With optB86b-vdW, we obtain for an 8-layer stack of BN in Ab Bc Ca Ab Bc Ca Ab Bc stacking (site order: bottom to top, uppercase = anion) (remark: not checked against measurements) an E_VBM − E_vac (top side) of -4.990 eV and an energy of the conduction band bottom with the top-side vacuum level set to zero of -1.556 eV. With r²SCAN+rVV10, we obtain for a vdW trilayer of WS2 (AbA, bottom), MoS2 (BaB, middle) and WS2 (AbA, top) (stacking sequence read from the bottom up, capital letters denote anions, lattice-matched by strain) (remark: not checked against measurements) a VBM at Γ relative to the vacuum level above of -5.504 eV, a layer 1 contribution to the VBM (layers counted from the bottom) of 25 %, a layer 2 contribution to the VBM (layers counted from the bottom) of 50 %, a layer 3 contribution to the VBM (layers counted from the bottom) of 25 %, a conduction band minimum at K relative to the top vacuum level of -4.363 eV and a CBM weight on layer 1 from the bottom of 0.00 %. Calculations on an untwisted (0°) bilayer of SnSe2 atop GaSe with the bottom-to-top stacking sequence AbbA BcA (stacking sequence read from the bottom up, capital letters denote anions, lattice-matched by strain) with r²SCAN+rVV10 (remark: not checked against measurements) yield an energy of the top of the valence band measured from the vacuum level on the upper side, at 0.21 of the distance from Γ to K of -5.967 eV, a layer 1 contribution to the VBM (layers counted from the bottom) of 86 %, a layer 2 contribution to the VBM (layers counted from the bottom) of 14 %, an E_CBM(M) − E_vac (top side) of -5.184 eV, a CBM weight on layer 1 from the bottom of 3 % and a CBM weight on layer 2 from the bottom of 97 %. Calculations on a 5-layer stack of MoS2 in AbA CaC AcA BaB AbA stacking (site order: bottom to top, uppercase = anion) with r²SCAN+rVV10 (remark: not checked against measurements) yield a VBM at Γ relative to the vacuum level above of -5.476 eV, a layer 1 contribution to the VBM (layers counted from the bottom) of 11 %, a layer 2 contribution to the VBM (layers counted from the bottom) of 35 %, a layer 3 contribution to the VBM (layers counted from the bottom) of 36 %, a layer 4 contribution to the VBM (layers counted from the bottom) of 16 % and a layer 5 contribution to the VBM (layers counted from the bottom) of 2 %. Calculations on bilayer PtS2 (antiparallel, AbC AcB stacking) (under -2% biaxial strain, stacking listed bottom to top, anions in uppercase) with rev-vdW-DF2 with spin-orbit coupling (remark: not checked against measurements) yield an energy of the top of the valence band measured from the vacuum level on the upper side, at 0.29 of the distance from Γ to K of -5.951 eV, a layer 1 contribution to the VBM (layers counted from the bottom) of 57 %, a layer 2 contribution to the VBM (layers counted from the bottom) of 43 %, a CBM at 0.71 of Γ→K vs. vacuum (top surface) of -4.875 eV, a CBM weight on layer 1 from the bottom of 30 % and a CBM weight on layer 2 from the bottom of 70 %. With HSE06 on r²SCAN+rVV10 geometries, we obtain for a 2D Ga2S3 monolayer of the α-In2Se3 structure type (biaxially strained by +1%, initialized in a polar state and then relaxed, six-coordinate metal layer above the four-coordinate one) (remark: not checked against measurements) a valence band maximum at 0.32 of the way from Γ to M relative to the upper vacuum level of -7.567 eV and a CBM at Γ vs. vacuum (top surface) of -4.888 eV. Calculations on a parallel bilayer of WSi2N4 on MoSi2N4 in AbBcBbA BcCaCcB stacking (stacking sequence read from the bottom up, capital letters denote anions, lattice-matched by strain) with LDA (remark: not checked against measurements) yield an E_VBM − E_vac (top side) of -5.333 eV and an energy of the conduction band bottom with the top-side vacuum level set to zero of -3.688 eV. With HSE06 on r²SCAN+rVV10 geometries, we obtain for an NbOI2-type monolayer of NbOCl2 (relaxed from a polar start) (remark: not checked against measurements) a valence band maximum relative to the vacuum above (at 0.67 of the way from X to S) of -6.780 eV and a conduction band minimum at Y relative to the top vacuum level of -4.908 eV. With LDA, we obtain for a two-layer vdW heterostructure stacked AbA CbC with MoSe2 beneath WSSe (Se-W-S from the bottom) (stacking sequence read from the bottom up, capital letters denote anions, lattice-matched by strain) (remark: not checked against measurements) an E_VBM − E_vac (top side) of -5.948 eV and an energy of the conduction band bottom with the top-side vacuum level set to zero of -4.700 eV. With r²SCAN+rVV10, we obtain for bilayer HfSe2 (antiparallel, AbC AcB stacking) (under -2% biaxial strain, stacking listed bottom to top, anions in uppercase) (remark: not checked against measurements) a VBM at Γ relative to the vacuum level above of -5.604 eV, a layer 1 contribution to the VBM (layers counted from the bottom) of 82 %, a layer 2 contribution to the VBM (layers counted from the bottom) of 18 %, an E_CBM(M) − E_vac (top side) of -5.033 eV, a CBM weight on layer 1 from the bottom of 0.00 % and a CBM weight on layer 2 from the bottom of 100 %. Calculations on bilayer 3R-WS2 with stacking sequence AbA-BcB from bottom to top (under -1% biaxial strain, stacking listed bottom to top, anions in uppercase) with r²SCAN+rVV10 (remark: not checked against measurements) yield a VBM at Γ relative to the vacuum level above of -5.632 eV, a layer 1 contribution to the VBM (layers counted from the bottom) of 47 %, a layer 2 contribution to the VBM (layers counted from the bottom) of 53 %, a CBM at 0.53 of Γ→K vs. vacuum (top surface) of -3.964 eV, a CBM weight on layer 1 from the bottom of 59 % and a CBM weight on layer 2 from the bottom of 41 %. With rev-vdW-DF2 with spin-orbit coupling, we obtain for a bilayer of MoSSe (Se-Mo-S from the bottom) on MoSSe (S-Mo-Se from the bottom) in AbA BaB stacking (sites lettered from the bottom, anions in capitals) (remark: not checked against measurements) a VBM at Γ relative to the vacuum level above of -6.062 eV, a layer 1 contribution to the VBM (layers counted from the bottom) of 50 %, a layer 2 contribution to the VBM (layers counted from the bottom) of 50 %, a CBM at 0.55 of Γ→K vs. vacuum (top surface) of -4.820 eV, a CBM weight on layer 1 from the bottom of 50 % and a CBM weight on layer 2 from the bottom of 50 %. Calculations on ML NbOI2 (NbOI2 structure) (at -2% strain along the metal-oxygen chain axis with the other axis held, relaxed from a polar start) with HSE06 on r²SCAN+rVV10 geometries (remark: not checked against measurements; it has no polar well) yield a VBM at Γ relative to the vacuum level above of -5.742 eV and a CBM at Γ vs. vacuum (top surface) of -4.261 eV. With rev-vdW-DF2, we obtain for the AbA BaB configuration of single-layer WSSe atop single-layer WSe2 with the S face of the S-W-Se sandwich in contact (stacking sequence read from the bottom up, capital letters denote anions, lattice-matched by strain) (remark: not checked against measurements) an E_VBM − E_vac (top side) of -4.654 eV and an energy of the conduction band bottom with the top-side vacuum level set to zero of -3.685 eV. Calculations on a parallel bilayer of ZrS2 on GaSe in AbbA CaB stacking (sites lettered from the bottom, anions in capitals, strained to a common lattice) with rev-vdW-DF2 (remark: not checked against measurements) yield an E_VBM − E_vac (top side) of -5.992 eV and an energy of the conduction band bottom with the top-side vacuum level set to zero of -5.421 eV. Calculations on an antiparallel bilayer of ZrSe2 in AbC AcB stacking (at -2% biaxial strain, sites lettered from the bottom, anions in capitals) with HSE06 on r²SCAN+rVV10 geometries (remark: not checked against measurements) yield a VBM at Γ relative to the vacuum level above of -5.900 eV, a layer 1 contribution to the VBM (layers counted from the bottom) of 78 %, a layer 2 contribution to the VBM (layers counted from the bottom) of 22 %, an E_CBM(M) − E_vac (top side) of -5.074 eV, a CBM weight on layer 1 from the bottom of 0.00 % and a CBM weight on layer 2 from the bottom of 100 %. Calculations on a bilayer of H-MoSTe (Te-Mo-S from the bottom) on WSe2 in AbA CaC stacking (sites lettered from the bottom, anions in capitals, strained to a common lattice) with r²SCAN+rVV10 (remark: not checked against measurements) yield a VBM at Γ relative to the vacuum level above of -6.124 eV, a layer 1 contribution to the VBM (layers counted from the bottom) of 2 %, a layer 2 contribution to the VBM (layers counted from the bottom) of 98 %, a conduction band minimum at K relative to the top vacuum level of -5.193 eV, a CBM weight on layer 1 from the bottom of 100 % and a CBM weight on layer 2 from the bottom of 0.00 %. With optB86b-vdW, we obtain for an antiparallel bilayer of boron phosphide on MoS2 in AbA Cb stacking (stacking sequence read from the bottom up, capital letters denote anions, lattice-matched by strain) (remark: not checked against measurements) an E_VBM − E_vac (top side) of -5.292 eV and an energy of the conduction band bottom with the top-side vacuum level set to zero of -4.377 eV. With r²SCAN+rVV10, we obtain for AbBcBbA BcCaCcB-stacked bilayer MoSi2N4 with parallel layer orientation (site order: bottom to top, uppercase = anion) (remark: not checked against measurements) a VBM at Γ relative to the vacuum level above of -5.327 eV, a layer 1 contribution to the VBM (layers counted from the bottom) of 91 %, a layer 2 contribution to the VBM (layers counted from the bottom) of 9 %, a conduction band minimum at K relative to the top vacuum level of -3.559 eV, a CBM weight on layer 1 from the bottom of 0.00 % and a CBM weight on layer 2 from the bottom of 100 %. With rev-vdW-DF2 with spin-orbit coupling, we obtain for a MoSe2/WSe2/MoSe2 trilayer with AbA CaC AcA stacking (bottom to top) (stacking sequence read from the bottom up, capital letters denote anions, lattice-matched by strain) (remark: not checked against measurements) a VBM energy at K with the top-side vacuum level set to zero of -5.144 eV, a layer 1 contribution to the VBM (layers counted from the bottom) of 0.00 %, a layer 2 contribution to the VBM (layers counted from the bottom) of 98 %, a layer 3 contribution to the VBM (layers counted from the bottom) of 2 %, a CBM at 0.56 of Γ→K vs. vacuum (top surface) of -4.195 eV and a CBM weight on layer 1 from the bottom of 22 %. Calculations on a parallel bilayer of CdI2-type ZnCl2 on H-MoTe2 in AbA CaB stacking (stacking sequence read from the bottom up, capital letters denote anions, lattice-matched by strain) with rev-vdW-DF2 (remark: not checked against measurements) yield an E_VBM − E_vac (top side) of -4.950 eV and an energy of the conduction band bottom with the top-side vacuum level set to zero of -3.831 eV. Calculations on a 3-layer stack of GaSe in AbbA BccB AbbA stacking (sites lettered from the bottom, anions in capitals) with r²SCAN+rVV10 (remark: not checked against measurements) yield an energy of the top of the valence band measured from the vacuum level on the upper side, at 0.11 of the distance from Γ to K of -5.565 eV, a layer 1 contribution to the VBM (layers counted from the bottom) of 25 %, a layer 2 contribution to the VBM (layers counted from the bottom) of 51 %, a layer 3 contribution to the VBM (layers counted from the bottom) of 25 %, a CBM at Γ vs. vacuum (top surface) of -3.742 eV and a CBM weight on layer 1 from the bottom of 29 %. Calculations on 3L-MoSe2 with AbA/BaB/AbA stacking order (site order: bottom to top, uppercase = anion) with rev-vdW-DF2 with spin-orbit coupling (remark: not checked against measurements) yield a VBM at Γ relative to the vacuum level above of -5.266 eV, a layer 1 contribution to the VBM (layers counted from the bottom) of 20 %, a layer 2 contribution to the VBM (layers counted from the bottom) of 60 %, a layer 3 contribution to the VBM (layers counted from the bottom) of 20 %, a CBM at 0.56 of Γ→K vs. vacuum (top surface) of -4.279 eV and a CBM weight on layer 1 from the bottom of 24 %. With HSE06 on r²SCAN+rVV10 geometries, we obtain for an antiparallel bilayer of HfS2 on GaS in AbbA CbA stacking (sites lettered from the bottom, anions in capitals, strained to a common lattice) (remark: not checked against measurements) an energy of the top of the valence band measured from the vacuum level on the upper side, at 0.20 of the distance from Γ to K of -6.646 eV, a layer 1 contribution to the VBM (layers counted from the bottom) of 88 %, a layer 2 contribution to the VBM (layers counted from the bottom) of 12 %, an E_CBM(M) − E_vac (top side) of -4.985 eV, a CBM weight on layer 1 from the bottom of 1 % and a CBM weight on layer 2 from the bottom of 99 %.